Compound, Space group, Functional, Result
MoCo₂Zn, Fm-3m, r²SCAN, Mo 4d contribution to N(EF) in states per eV per Mo atom 0.43; Co 3d contribution to N(EF) in states per eV per Co atom 0.24; Zn 3d contribution to N(EF) in states per eV per Zn atom 0.010
PdS2O6F2, P-3, r2SCAN+rVV10 shifted to the HSE06 gap, n⊥c (λ = 589 nm) 1.69; refractive index n in the crystallographic c direction at λ = 589 nm 1.60
Rb₂KMoF₆, Fm-3m, r2SCAN+U, EFG tensor eigenvalue Vzz for Rb 0.00 ×10²¹ V/m²; EFG tensor eigenvalue Vzz for K 0.00 ×10²¹ V/m²; EFG tensor eigenvalue Vzz for Mo 0.00 ×10²¹ V/m²; EFG tensor eigenvalue Vzz for F 5.81 ×10²¹ V/m²; asymmetry parameter of the electric field gradient at F 0.00
CrNb₂O₆, P4₂/mnm, HSE06, max abs(m) in Cr atomic spheres 2.49 Bohr magnetons; max abs(m) in Nb atomic spheres 0.24 Bohr magnetons
RbRe₃Br₁₀, C2/m, r2SCAN+rVV10 shifted to the HSE06 gap, "calculated onset–gap separation (E_onset − E_gap) 0.02 eV; E_onset (direct absorption, α = 10/μm) 1.76 eV; α_dir(589 nm) 7.1 per μm; ideal solar cell efficiency for a 0.5 μm thick absorber with direct absorption only 30.9 %"
Sc₈Co₂In, C2/m, r²SCAN, total magnetic moment per atom 0.00 Bohr magnetons per atom
Ba₄SrPd₂, Ima2, r²SCAN, Ba 5d contribution to N(EF) in states per eV per Ba atom 0.73; Sr 4d contribution to N(EF) in states per eV per Sr atom 0.65; Pd 4d contribution to N(EF) in states per eV per Pd atom 0.061
W₃B, Cmcm, r²SCAN, DOS at EF with SOC 0.48 per eV per atom; E_coh (SOC) 7.37 eV per atom
C14 Laves phase GdOs₂, -, r²SCAN, "ħω_p (intraband, unscreened) 4.00 eV; minimum Drude plasma frequency over polarization directions 3.78 eV; ħω of the lowest plasmon 15.38 eV; localized surface plasmon resonance quality factor −ε1/ε2 at 633 nm 0.12; absorptance averaged over the solar spectrum in the opaque limit 37 %; luminous transmittance of a 10 nm thick film 16 %"
KThBr5, Cmcm, r²SCAN, r2SCAN Eg w/o SOC 3.60 eV
Ir₄Zn₃Ga, I4/mmm, r²SCAN, real part of the dielectric constant at a wavelength of 633 nm 0.83; absorptive part ε2 of the complex permittivity for 633 nm light 7.5
SrFeF₆, R-3m, r2SCAN+U, mean Bader atomic volume of strontium 16.2 Å³; mean Bader atomic volume of iron 6.4 Å³; mean Bader atomic volume of fluorine 13.0 Å³
HoTm₂YN₄, P2/m, r²SCAN, hole effective mass at 3° from the normal to the ab plane 0.49 m_e; effective mass of holes in the plane normal to that direction 0.48 m_e
ZrPd₆Au₂, P4₂/mnm, r²SCAN, number of electrons in occupied 4d states per Zr atom 2.8; EF-referenced center of mass of the occupied Zr 4d partial DOS -3.36 eV; number of electrons in occupied 4d states per Pd atom 9.3; EF-referenced center of mass of the occupied Pd 4d partial DOS -2.58 eV; number of electrons in occupied 5d states per Au atom 9.6; EF-referenced center of mass of the occupied Au 5d partial DOS -4.64 eV
CuUBr₆, C2, r2SCAN+rVV10 shifted to the HSE06 gap, "refractive index n in the crystallographic c direction at λ = 589 nm 2.30; n(589 nm) for E ⊥ bc 2.18; n (E ∥ b, λ = 589 nm) 2.39"
Fe₃Ni₁₂Cu, P4/mmm, r²SCAN, total magnetic moment per atom 1.09 Bohr magnetons per atom
ZrPt2Cu, Pmmn, r²SCAN, elastic constant C11 314 GPa; elastic constant C12 116 GPa; elastic constant C13 174 GPa; elastic constant C22 365 GPa; elastic constant C23 131 GPa; elastic constant C33 303 GPa
Y₆PSe₅, C2/m, r²SCAN, EFG tensor eigenvalue Vzz for P -0.07 ×10²¹ V/m²; asymmetry parameter of the electric field gradient at P 0.71
Ni₄Cu₄Ga, I4/mmm, r²SCAN, minimum Ni–Ni interatomic distance 2.43 Å; shortest Ni–Cu distance 2.47 Å; shortest Ni–Ga distance 2.51 Å
Fe₂InI₆Cl₂, P1, r2SCAN+U+rVV10 shifted to the HSE06 gap, "n∞ 2.21; optical dielectric constant 4.87; refractive index n (λ = 589 nm) 2.59; long-wavelength birefringence 0.129; birefringence at 589 nm 0.313; E_onset (direct absorption, α = 1/μm) 1.51 eV"
Cs₃Mo₂O₆F₃, P6₃/mmc, r²SCAN, elastic constant C11 42.8 GPa; elastic constant C12 21.1 GPa; elastic constant C13 13.3 GPa; elastic constant C33 40.8 GPa; elastic constant C44 12.0 GPa
Al3Te4, R-3m, r2SCAN+rVV10, product of resistivity and electron mean free path along the least favourable axis 185 ×10⁻¹⁶ Ω m²
Ag₂CuRhF₆, P2₁/c, r2SCAN shifted to the HSE06 gap, "calculated onset–gap separation (E_onset − E_gap) 0.50 eV; E_onset (direct absorption, α = 10/μm) 2.02 eV; α_dir(589 nm) 27 per μm; ideal solar cell efficiency for a 0.5 μm thick absorber with direct absorption only 16.6 %"
HfTiIrPd, F-43m, r²SCAN, mean Bader atomic volume of hafnium 12.7 Å³; mean Bader atomic volume of titanium 10.0 Å³; mean Bader atomic volume of iridium 24.4 Å³; mean Bader atomic volume of palladium 19.1 Å³